Computed values

LuAgZn2Te4 (R3m) | HSE06 with spin-orbit coupling where it matters, over all directions | electron band mass: 0.51 m_e
RbBa2SiO4F (I4/mcm) | r²SCAN | magnetic moment: 0.0 μ_B/atom